{"compound": "aqueous cleavage of the Si-O bond of SiF3-OAs(OH)2 (a cluster model of arsenic-doped oxide) by water", "system": "associative reaction in pure water with 3 more waters included explicitly", "method": "ωB97M-V/SMD//B3LYP-D4", "remark": "this method missed its lab check", "largest free energy barrier at 25 °C measured from the reactants or any preceding minimum [kJ mol⁻¹]": 26.0, "decadic logarithm of the Eyring–Polanyi rate per bond in s⁻¹ at 25 °C in neat water": 8.2}
{"compound": "gas-phase dissociation Ir(OMe) → Ir + OCH3", "method": "ωB97M-V//ωB97X-D3(BJ)", "remark": "not checked against measurements", "energy required to break the bond at T = 0 K [eV]": 2.79}
{"compound": "GaAs", "system": "vacant gallium site (Va_Ga), charge -2, spin 1/2, about C3v symmetry, nucleus: As with 3 Ga at 2.43 to 2.44 Å, 3.7 Å from the atom with the most spin, mean of 3 alike", "method": "DD-PBE0 on HSE06 geometries", "remark": "sensitive to the k-mesh", "C_Q(⁷⁵As) [MHz]": -44.0, "net spin within the atom's Voronoi cell [electrons]": 0.034}
{"compound": "amorphous SiO2 of low density", "system": "one He atom, at one cell's lowest site, centred 3.11 Å from the nearest atom of the undisturbed glass, closest contact He to O 3.12 Å", "method": "PBE0-D3(BJ) on r2SCAN+rVV10 geometries", "remark": "not checked against measurements; the glass is a bond-switching model", "binding energy of the dissolved species in the host (free gas as zero, negative if bound) [eV]": -0.05}
{"compound": "AlN(10-10), with one NH2 on each top Al and one H on each top N", "system": "reaction N-AlEt2* + NH3 → N-AlEt(NH2)* + C2H6 (co-reactant's ligand exchange; following N-H* + AlEt3 → N-AlEt2* + C2H6; the grafted Al is bonded to one N and one NH2 of the surface), 0.93 nm² cell", "method": "r2SCAN+rVV10", "remark": "not checked against measurements", "E_ads before reaction (negative = bound) [eV]": -0.43, "E_rxn (separated products vs. separated reactants) [eV]": -0.70, "overall reaction energy at the best site found, separated reactants to separated products [eV]": -1.29, "E_rxn with the gaseous product still adsorbed, relative to the separated reactants [eV]": -1.00, "desorption energy of the gas-phase product [eV]": 0.30}
{"compound": "free-standing (111) slab of polar orthorhombic (Pca21) HfO2 with 5 cation layers", "system": "c as the polar axis, biaxial strain of +1.5%, OH⁻/H⁺ adsorbed on the positive/negative polar surfaces, 1 each per 46 Å²", "method": "r2SCAN+rVV10", "remark": "not checked against measurements", "average bond length of OH coordinated to 2 cations on the positively polarized surface [angstrom]": 2.22, "mean atoms-in-molecules (AIM) charge of OH shared by 2 cations on the positively poled face [e]": -0.69}
{"compound": "Co (0001) surface, no adsorbates", "system": "etch step HCl(g) → Cl (on 3 Co) + H (on 3 Co) (HCl breaking its H-Cl bond), lateral cell area of 0.84 nm²", "method": "RPBE//r2SCAN+rVV10", "remark": "not checked against measurements", "E_ads before reaction (negative = bound) [eV]": 0.07, "reaction energy with the separated reactants as the zero of energy [eV]": -1.28}
{"compound": "gas-phase reaction Cu(EtCp)2 → Cu(EtCp) + EtCp", "method": "a collision-limit estimate on PBE0-D3(BJ)", "remark": "not checked against measurements; the functionals disagree widely", "upper bound on log10(k∞/s⁻¹) at 200 °C": -3.6, "upper bound on log10(k∞/s⁻¹) at 300 °C": 0.6, "upper bound on log10(k∞/s⁻¹) at 400 °C": 3.5}
{"compound": "TiI3 on Si-terminated C54-TiSi2(111)", "method": "RPBE//rev-vdW-DF2", "remark": "the same calculation in rev-vdW-DF2 missed its lab check", "ΔE_ads (negative for stable adsorption) [eV]": -1.29, "formation energy E_f with respect to solid titanium and gaseous HI and H2 [eV]": -3.88}
{"compound": "Si", "system": "rhenium interstitial defect (Re_i), charge 0, spin 1/2, about D2 symmetry, nucleus: Si with 4 Si at 2.35 to 2.36 Å, 4.5 Å from the atom with the most spin, mean of 4 alike, the lower in isotropic coupling's size of 2 such", "method": "PBEsol on HSE06 geometries", "remark": "not a gapped ground state in this method; sensitive to the k-mesh; the isotropic part lacks core polarization", "A_iso(²⁹Si) [MHz]": -8.86, "²⁹Si dipolar hyperfine coupling T (A∥ = a_iso + 2T) [MHz]": -0.29}
{"compound": "gas-phase reaction GeMe3(NH2) → GeMe3 + NH2", "method": "a collision-limit estimate on ωB97M(2)//PBE0-D3(BJ)", "remark": "not checked against measurements", "upper bound on log10(k∞/s⁻¹) at 200 °C": -23.7, "upper bound on log10(k∞/s⁻¹) at 300 °C": -16.4, "upper bound on log10(k∞/s⁻¹) at 400 °C": -11.4}
{"compound": "gas-phase dissociative electron attachment e⁻ + AlMe2(vinyl) → AlMe(vinyl)⁻ + CH3", "method": "r2SCAN-D4//ωB97X-D3(BJ)", "remark": "not checked against measurements", "0 K thermochemical limit for the reaction [eV]": 2.43}
{"compound": "LaCl2(AsH3)⁻ + Cl dissociation channel of electron attachment to an isolated LaCl3(AsH3) molecule", "method": "CCSD(T)//ωB97X-D3(BJ)", "remark": "not checked against measurements; a ground state's spin is unsure", "0 K thermochemical limit for the reaction [eV]": 4.35}
{"compound": "cubic In2O3", "system": "iron substitutional on indium (Fe_In), indium site of point symmetry S6, charge-neutral, total spin moment 5 μ_B per defect, defect density 1e20 cm⁻³", "method": "HSE06 (partly with r2SCAN force constants) + T-matrix and Boltzmann transport", "remark": "the same calculation in r2SCAN missed its lab check; leaves out scattering by the defect's spin or reorientation", "k_L (T = 200 K) [W m⁻¹ K⁻¹]": 21.0, "k_L (T = 400 K) [W m⁻¹ K⁻¹]": 9.07, "k_L (T = 600 K) [W m⁻¹ K⁻¹]": 6.10}
{"compound": "W at the Σ3 (111)[1-10] symmetric tilt grain boundary in bcc Mo", "system": "on Mo sites, solute coverage 5.82 atoms/nm²", "method": "r²SCAN", "remark": "the solute's site lies off the boundary plane", "d_min(W-Mo) [angstrom]": 2.73, "q_Bader(W solute) [e]": -0.12, "additional expansion perpendicular to the boundary plane vs. the clean boundary [angstrom]": 0.03}
{"compound": "a-Al2O3 with an OH site density of 7.2 sites/nm²", "system": "inhibitor layer of methanesulfonic acid (bound by MeSO3H + OH* → CH3SO3* + H2O), lateral cell area: 1.11 nm²", "method": "rev-vdW-DF2//r2SCAN+rVV10", "remark": "r2SCAN+rVV10 missed its lab check on layers' densities and losses; one patch of a glass that a learned potential made; the slab has a lower form", "saturation density of molecules, until sites are exhausted or further molecules bind over 1.0 eV more weakly than the first [molecules per nm²]": 3.6}
{"compound": "rutile TiO2", "system": "(110) film at +3% biaxial strain, space group Ima2", "method": "r2SCAN+rVV10", "remark": "not checked against measurements", "average bond length at the Ti sites [angstrom]": 1.955, "shortest nearest-neighbour bond length at Ti sites [angstrom]": 1.805, "Ti effective coordination number": 5.5, "greatest distance of any Ti atom from its ideal site [angstrom]": 0.21, "greatest distance of any O atom from its ideal site [angstrom]": 0.05}
{"compound": "bare Ru(0001) slab", "system": "reaction RuCp2 → C10H9Ru* + H* (by C-H scission; RuCp2 = bis(cyclopentadienyl)ruthenium) at a full inhibitor layer of butylphosphonic acid (bound by BuPO3H2 → PC4H10O3* + ½ H2; 5.7 per nm²), 1.57 nm² periodic slab, gas held at 10 Pa", "method": "transition-state theory on optB88-vdW//r2SCAN+rVV10", "remark": "not checked against measurements; a structure isn't fully relaxed; an inhibitor lifts off the surface, over an unknown barrier; from a constrained structure, not a true saddle; includes a rearrangement of the surface; the final products' energy is unknown; the inhibitors move aside, over an unknown barrier; the reference layer relaxed to a lower form; with estimated vibrations", "log10 of the net rate per site in s⁻¹ at 150 °C, for this reaction in the absence of competing ones": -51.5, "log10 of the net rate per site in s⁻¹ at 250 °C, for this reaction in the absence of competing ones": -41.7, "log10 of the net rate per site in s⁻¹ at 350 °C, for this reaction in the absence of competing ones": -35.1}
{"compound": "amorphous In-Ga-Zn oxide (In:Ga:Zn = 1:3:6)", "system": "O atom (bonded to 1 In, 1 Ga and 1 Zn; 3.15 Å from the defect) at interstitial H (charge -1; as H on metal; nearest metals Zn at 1.7 Å, In at 1.8 Å, In at 2.7 Å, Zn at 3.3 Å and In at 3.4 Å)", "method": "LAK on r2SCAN geometries", "remark": "such values missed their lab check; a learned potential made the glass; usually not the lowest form at this charge", "¹⁷O quadrupole coupling constant (C_Q) [MHz]": 5.58}
{"compound": "gaseous NbO2Br⁻", "system": "doublet, anion of: bromodioxoniobium", "method": "ωB97X-D3(BJ)", "ω_harm (mode 1 of 6, numbered by increasing wavenumber) [cm^-1]": 83, "ω_harm (mode 2 of 6, numbered by increasing wavenumber) [cm^-1]": 129, "ω_harm (mode 3 of 6, numbered by increasing wavenumber) [cm^-1]": 215, "ω_harm (mode 4 of 6, numbered by increasing wavenumber) [cm^-1]": 339, "ω_harm (mode 5 of 6, numbered by increasing wavenumber) [cm^-1]": 913, "ω_harm (mode 6 of 6, numbered by increasing wavenumber) [cm^-1]": 970}
{"compound": "one gallium atom incorporated on the rhodium sublattice of RhAl at 0.2 Å below the Al/Rh-terminated (110) face", "method": "rev-vdW-DF2", "Ga height above the topmost atoms of the clean surface [angstrom]": 0.38, "off-center displacement of Ga [angstrom]": 0.57, "distance from the gallium atom to its nearest aluminum neighbor [angstrom]": 2.73, "distance from the gallium atom to its nearest rhodium neighbor [angstrom]": 2.82, "net Bader charge of Ga [e]": -0.23, "max. host atom displacement [angstrom]": 0.22}
{"compound": "gas-phase dissociation B(OiPr)2 → B(OiPr) + OiPr", "method": "B2GP-PLYP-D3(BJ)//ωB97X-D3(BJ)", "remark": "not checked against measurements", "energy required to break the bond at T = 0 K [eV]": 3.76}
{"compound": "gas-phase dissociative ionization e⁻ + Ta(NtBu)Br3 → Ta(NtBu)Br2 + Br⁺ + 2 e⁻", "method": "PBE0-D3(BJ)//ωB97X-D3(BJ)", "remark": "not checked against measurements", "0 K thermochemical limit for the reaction [eV]": 16.01}
{"compound": "Pt transport along the Σ9 (221) symmetric [1-10]-tilt grain boundary in face-centered cubic Cu", "method": "GGA-PBEsol", "remark": "the same calculation in r2SCAN missed its lab check", "Q = E_f + E_m along [1-10] (E_f = 0 if no defect must form) [eV]": 1.17, "Q = E_f + E_m along [11-4] (E_f = 0 if no defect must form) [eV]": 1.17}